Calculated properties

formula & space group & method & mean atomic volume [Å3/atom] \\
\hline
As$_2$InTe$_3$Y$_6$ & No. 12 & r2SCAN+rVV10 & 27.6 \\
MnRuV$_6$ & No. 38 & r2SCAN & 12.9 \\